Relaxed structures from a DFT study of interstitial H next to interstitial H in ZnTe (F-43m)

They can include metastable forms, forms that only their symmetry keeps from distorting, and reference structures, such as a clean host or a free molecule. Many lattices were held, and may come from another functional. Learned potentials proposed many of the starting structures, and made any amorphous part.

A supercell with the defect (2 H, 32 Te and 32 Zn atoms), relaxed in r2SCAN:
66
Lattice="0 0 12.2279 0 12.2279 0 -12.2279 0 0" pbc="T T T"
Zn -3.062 3.062 -0.001
Zn -6.109 6.111 -0.001
Te -4.583 1.53 1.53
Te -10.696 1.556 1.532
Te -7.634 4.586 1.53
Te -1.533 4.583 1.53
Te -10.701 7.615 1.529
Te -4.584 7.639 1.53
Te -7.618 10.7 1.528
Te -1.549 10.696 1.532
H -10.334 10.764 1.462
H -11.061 10.643 1.581
Zn -9.16 0.027 3.081
Zn -3.064 0.007 3.061
Zn -6.111 3.063 3.054
Zn -0.004 3.069 3.058
Zn -9.172 6.11 3.055
Zn -3.065 6.111 3.054
Zn -0.021 9.144 3.084
Zn -6.112 9.17 3.059
Te -7.627 1.54 4.601
Te -1.524 1.527 4.589
Te -10.697 4.585 4.592
Te -4.584 4.584 4.59
Te -7.644 7.642 4.586
Te -1.542 7.625 4.604
Te -10.701 10.699 4.613
Te -4.585 10.698 4.59
Zn -6.109 0.001 6.117
Zn -0.005 0.004 6.124
Zn -9.173 3.064 6.116
Zn -3.057 3.058 6.111
Zn -6.119 6.119 6.109
Zn 0.001 6.109 6.12
Zn -9.172 9.174 6.118
Zn -3.065 9.174 6.117
Te -10.697 1.532 7.644
Te -4.583 1.529 7.645
Te -7.638 4.584 7.643
Te -1.529 4.582 7.646
Te -10.697 7.636 7.643
Te -4.584 7.638 7.644
Te -7.634 10.698 7.642
Te -1.533 10.698 7.644
Zn -9.169 0.003 9.159
Zn -3.062 0.001 9.166
Zn -6.117 3.058 9.17
Zn 0 3.062 9.166
Zn -9.173 6.112 9.164
Zn -3.057 6.117 9.171
Zn -6.111 9.174 9.165
Zn -0.004 9.17 9.159
Te -7.643 1.528 10.701
Te -1.537 1.538 10.69
Te -10.697 4.584 10.696
Te -4.583 4.583 10.699
Te -7.627 7.627 10.688
Te -1.524 7.64 10.701
Te -10.695 10.696 10.672
Te -4.583 10.698 10.698
Zn -6.107 0.009 12.219
Zn -0.01 0.024 12.204
Zn -9.169 3.07 12.225
Zn -0.004 6.104 12.224
Zn -9.16 9.147 12.201
Zn -3.064 9.167 12.222

A supercell with the defect (2 H, 32 Te and 32 Zn atoms), relaxed in HSE06:
66
Lattice="0 0 12.2279 0 12.2279 0 -12.2279 0 0" pbc="T T T"
Zn -3.063 3.062 0
Zn -6.108 6.111 0
Te -4.583 1.529 1.53
Te -10.696 1.553 1.532
Te -7.635 4.586 1.53
Te -1.533 4.584 1.53
Te -10.701 7.62 1.529
Te -4.585 7.641 1.529
Te -7.624 10.701 1.527
Te -1.543 10.695 1.533
H -10.33 10.769 1.459
H -11.059 10.646 1.581
Zn -9.158 0.029 3.084
Zn -3.061 0.005 3.06
Zn -6.11 3.063 3.054
Zn -0.003 3.068 3.058
Zn -9.173 6.111 3.054
Zn -3.067 6.11 3.053
Zn -0.023 9.139 3.089
Zn -6.114 9.17 3.058
Te -7.626 1.542 4.602
Te -1.524 1.527 4.588
Te -10.698 4.586 4.591
Te -4.585 4.584 4.59
Te -7.645 7.642 4.586
Te -1.545 7.623 4.605
Te -10.701 10.699 4.608
Te -4.585 10.699 4.588
Zn -6.108 0 6.117
Zn -0.003 0.002 6.122
Zn -9.174 3.065 6.117
Zn -3.057 3.057 6.111
Zn -6.119 6.119 6.109
Zn 0.001 6.108 6.12
Zn -9.173 9.174 6.118
Zn -3.067 9.175 6.118
Te -10.698 1.532 7.644
Te -4.583 1.53 7.645
Te -7.638 4.585 7.643
Te -1.529 4.583 7.645
Te -10.698 7.637 7.642
Te -4.585 7.638 7.644
Te -7.635 10.698 7.642
Te -1.533 10.698 7.644
Zn -9.169 0.002 9.16
Zn -3.062 0 9.166
Zn -6.117 3.057 9.171
Zn 0.001 3.062 9.166
Zn -9.174 6.111 9.163
Zn -3.056 6.117 9.171
Zn -6.11 9.174 9.165
Zn -0.003 9.17 9.161
Te -7.643 1.528 10.7
Te -1.539 1.539 10.689
Te -10.698 4.584 10.696
Te -4.583 4.583 10.699
Te -7.626 7.626 10.686
Te -1.524 7.64 10.701
Te -10.696 10.696 10.675
Te -4.583 10.698 10.699
Zn -6.109 0.007 12.221
Zn -0.01 0.025 12.204
Zn -9.169 3.068 12.226
Zn -0.003 6.106 12.226
Zn -9.158 9.144 12.199
Zn -3.061 9.168 12.223

A supercell with the defect (2 H, 32 Te and 32 Zn atoms), relaxed in PBEsol:
66
Lattice="0 0 12.2279 0 12.2279 0 -12.2279 0 0" pbc="T T T"
Zn -3.062 3.062 -0.001
Te -4.582 1.529 1.53
Te -10.695 1.551 1.532
Te -7.635 4.586 1.529
Te -1.532 4.583 1.53
Te -10.701 7.619 1.528
Te -4.585 7.639 1.529
Te -7.622 10.701 1.527
Te -1.544 10.695 1.533
H -10.318 10.77 1.459
H -11.069 10.634 1.593
Zn -9.162 0.026 3.079
Zn -3.063 0.007 3.061
Zn -6.112 3.064 3.054
Zn -0.003 3.068 3.057
Zn -9.173 6.111 3.053
Zn -3.066 6.112 3.054
Zn -0.018 9.146 3.082
Zn -6.114 9.17 3.058
Te -7.628 1.54 4.6
Te -1.523 1.527 4.589
Te -10.698 4.585 4.591
Te -4.584 4.584 4.59
Te -7.645 7.642 4.586
Te -1.542 7.626 4.602
Te -10.701 10.7 4.609
Te -4.585 10.699 4.589
Zn -6.11 0.002 6.117
Zn -0.004 0.003 6.123
Zn -9.174 3.065 6.116
Zn -3.057 3.058 6.111
Zn -6.119 6.119 6.109
Zn 0 6.11 6.119
Zn -9.174 9.175 6.117
Zn -3.066 9.174 6.116
Te -10.697 1.531 7.644
Te -4.582 1.529 7.645
Te -7.638 4.584 7.644
Te -1.528 4.582 7.646
Te -10.698 7.637 7.643
Te -4.584 7.638 7.644
Te -7.635 10.699 7.642
Te -1.532 10.698 7.645
Zn -9.17 0.002 9.159
Zn -3.062 0.001 9.166
Zn -6.118 3.058 9.17
Zn 0 3.062 9.166
Zn -9.174 6.112 9.163
Zn -3.057 6.117 9.17
Zn -6.111 9.174 9.164
Zn -0.003 9.171 9.16
Te -7.643 1.528 10.701
Te -1.537 1.537 10.691
Te -10.697 4.584 10.697
Te -4.582 4.583 10.699
Te -7.628 7.628 10.688
Te -1.523 7.639 10.701
Te -10.695 10.696 10.677
Te -4.582 10.698 10.699
Zn -6.108 0.009 12.219
Zn -0.009 0.022 12.207
Zn -9.17 3.069 12.226
Zn -6.11 6.112 12.226
Zn -0.004 6.105 12.225
Zn -9.162 9.149 12.202
Zn -3.063 9.167 12.221

A supercell with the defect (2 H, 32 Te and 32 Zn atoms), relaxed in RPBE:
66
Lattice="0 0 12.2279 0 12.2279 0 -12.2279 0 0" pbc="T T T"
Zn -3.064 3.063 0.001
Zn -6.107 6.11 0
Te -4.582 1.528 1.53
Te -10.696 1.553 1.532
Te -7.634 4.586 1.53
Te -1.533 4.583 1.53
Te -10.701 7.618 1.529
Te -4.585 7.64 1.53
Te -7.621 10.701 1.527
Te -1.545 10.696 1.533
H -10.331 10.769 1.461
H -11.06 10.641 1.587
Zn -9.154 0.033 3.086
Zn -3.062 0.006 3.06
Zn -6.11 3.065 3.052
Zn -0.003 3.067 3.057
Zn -9.173 6.11 3.054
Zn -3.068 6.11 3.052
Zn -0.026 9.138 3.09
Zn -6.115 9.17 3.058
Te -7.623 1.544 4.605
Te -1.523 1.526 4.589
Te -10.698 4.585 4.591
Te -4.585 4.584 4.591
Te -7.645 7.642 4.586
Te -1.547 7.621 4.607
Te -10.701 10.699 4.61
Te -4.585 10.698 4.588
Zn -6.108 0 6.118
Zn -0.004 0.003 6.123
Zn -9.175 3.066 6.117
Zn -3.056 3.057 6.11
Zn -12.226 6.108 6.12
Zn -6.12 6.12 6.109
Zn -9.173 9.174 6.118
Zn -3.068 9.176 6.118
Te -10.697 1.531 7.644
Te -4.583 1.53 7.645
Te -7.637 4.584 7.644
Te -1.529 4.583 7.645
Te -10.697 7.637 7.643
Te -4.585 7.637 7.644
Te -7.635 10.698 7.642
Te -1.533 10.697 7.645
Zn -9.17 0.002 9.16
Zn -3.064 -0.001 9.165
Zn -6.118 3.057 9.171
Zn 0.001 3.064 9.164
Zn -9.175 6.111 9.162
Zn -3.056 6.118 9.171
Zn -6.11 9.176 9.163
Zn -0.003 9.171 9.161
Te -7.643 1.527 10.701
Te -1.542 1.542 10.686
Te -10.697 4.583 10.697
Te -4.583 4.583 10.698
Te -7.623 7.623 10.684
Te -1.523 7.639 10.702
Te -10.695 10.696 10.675
Te -4.582 10.698 10.7
Zn -6.109 0.008 12.22
Zn -0.017 0.029 12.199
Zn -9.17 3.068 12.226
Zn -0.003 6.105 12.225
Zn -9.154 9.142 12.195
Zn -3.062 9.168 12.222
